Calculated properties

PBEsol+SOC run on TiPt2Al (Fm-3m) finished: DOS near EF (about ±0.2 eV) = 0.845 states/eV per atom
v2-sregTM run on FePd2Pt (P3m1) finished: DOS near EF (about ±0.2 eV) = 0.850 states/eV per atom, avg. Fermi velocity vF = 4.029 10⁵ m/s, spin polarization near EF = -11.31 %, maximum local spin moment = 3.012 μB
r²SCAN+rVV10 run on Ge3PbSe6 (Pm) finished: DOS near EF (about ±0.2 eV) = 0.322 states/eV per atom
r²SCAN run on Cu3O5Sr2 (Immm), shear strain of +2.25% between the [010] and [001] directions finished: DOS near EF (about ±0.2 eV) = 0.386 states/eV per atom, E_strained − E_unstrained = 1.541 meV/atom, shear stress σs = 1.777 GPa
HLE17 run on InMg4Pd3 (P4/mmm), [001] axis strained uniaxially by +2.4% finished: DOS near EF (about ±0.2 eV) = 0.304 states/eV per atom
r²SCAN run on Fe4ReV (F-43m) finished: DOS near EF (about ±0.2 eV) = 0.944 states/eV per atom, spin polarization near EF = -1.11 %, Hill-averaged shear modulus GH = 103.6 GPa, aggregate Young's modulus Y (VRH) = 260.4 GPa, elastic modulus C11 = 307.7 GPa, elastic modulus C12 = 114.1 GPa
WC run on Sc3VRu4 (R-3m), -1.5% biaxial strain in the (0001) plane finished: DOS near EF (about ±0.2 eV) = 0.575 states/eV per atom
BEEF-vdW run on AlTaW2 (Fm-3m), using the TaW2Cu cell parameters finished: DOS near EF (about ±0.2 eV) = 0.941 states/eV per atom, avg. Fermi velocity vF = 4.229 10⁵ m/s
r²SCAN run on CoCuTa2 (I4/mmm) finished: DOS near EF (about ±0.2 eV) = 0.814 states/eV per atom, Hill-averaged shear modulus GH = 56.87 GPa, aggregate Young's modulus Y (VRH) = 156.3 GPa, elastic modulus C11 = 235.3 GPa, elastic modulus C12 = 213.0 GPa, elastic modulus C13 = 172.0 GPa
optB88-vdW run on GaPt6Sc (P4/mmm) finished: DOS near EF (about ±0.2 eV) = 0.659 states/eV per atom
LAK run on MoTlF6 (Fm-3m) finished: DOS near EF (about ±0.2 eV) = 1.038 states/eV per atom, spin polarization near EF = 100 %, maximum local spin moment = 0.907 μB
GGA-PBEsol run on Mn4NbSc3 (Pmmm) finished: DOS near EF (about ±0.2 eV) = 1.271 states/eV per atom, spin polarization near EF = -75.80 %, maximum local spin moment = 1.818 μB
vdW-DF-cx run on ordered RuOI1.5Br0.5 (C2) (remark: doubtful) finished: DOS near EF (about ±0.2 eV) = 0.501 states/eV per atom
rev-vdW-DF2 run on GeSe2 (P63/mmc) finished: DOS near EF (about ±0.2 eV) = 0.516 states/eV per atom, energy per atom referenced to the P41212 structure = 195.9 meV/atom
rev-vdW-DF2 run on AgLuSi (P-62m) finished: DOS near EF (about ±0.2 eV) = 0.147 states/eV per atom
HSEsol run on GeHfTi (P4/nmm) finished: DOS near EF (about ±0.2 eV) = 0.541 states/eV per atom
GGA-PBEsol run on AlNi6 (R-3) finished: DOS near EF (about ±0.2 eV) = 1.383 states/eV per atom, spin polarization near EF = -20.98 %, maximum local spin moment = 0.170 μB
LDA run on CuP2Si (I-42d), [100] axis strained uniaxially by -1.2% finished: DOS near EF (about ±0.2 eV) = 0.536 states/eV per atom
rev-vdW-DF2 run on MoRu3Ni2 (Amm2), +1% uniaxial strain along [100] finished: DOS near EF (about ±0.2 eV) = 1.071 states/eV per atom, E_strained − E_unstrained = 2.233 meV/atom, uniaxial stress (tension positive) = 4.056 GPa
HSE run on Ca2CuNi3SiSn (P3m1) finished: DOS near EF (about ±0.2 eV) = 0.405 states/eV per atom
r²SCAN+SOC run on Mo3Ta2 (I4/mmm) finished: DOS near EF (about ±0.2 eV) = 0.513 states/eV per atom
r²SCAN run on Mo3Nb2Ti (Cmmm) finished: DOS near EF (about ±0.2 eV) = 1.045 states/eV per atom
rVV10 run on Bi2FeNiZr4 (Pm) finished: DOS near EF (about ±0.2 eV) = 0.843 states/eV per atom
vdW-DF2 run on HfZrN2 (P-6m2), started as P3m1 finished: DOS near EF (about ±0.2 eV) = 0.270 states/eV per atom
GGA-PBEsol run on Ir2Sc4Zn (R-3m) finished: DOS near EF (about ±0.2 eV) = 0.703 states/eV per atom
WC run on InMg2Pt2Zn (P-4m2), at 2 gigapascals finished: DOS near EF (about ±0.2 eV) = 0.408 states/eV per atom
GGA-PBEsol run on AlCu6 (C2/m) finished: DOS near EF (about ±0.2 eV) = 0.304 states/eV per atom
TM run on AgAuIn2Pd2 (P3m1), +1% (0001) biaxial strain finished: DOS near EF (about ±0.2 eV) = 0.386 states/eV per atom
SCAN run on Sr2PdCd (P4/mmm) finished: DOS near EF (about ±0.2 eV) = 0.532 states/eV per atom
SG4 run on Ag5Al2Y (I4/mmm) finished: DOS near EF (about ±0.2 eV) = 0.325 states/eV per atom
AM05 run on theta-Al2Cu (I4/mcm), +2.4% (100) biaxial strain finished: DOS near EF (about ±0.2 eV) = 0.343 states/eV per atom
r²SCAN run on Hf2Co2Cu (P4/mbm) finished: DOS near EF (about ±0.2 eV) = 0.932 states/eV per atom